DFT results

We ran MACE-MPA-0 (machine-learned potential) on YPd6Zn (P4/mmm) and found that its bulk modulus is 120 GPa.